double perovskite Cs2AgInF6 (Fm-3m), O substituting for F, 16.7% O; PW91; M_tot per cell: 0.982 μ_B; maximum local spin moment: 0.366 μ_B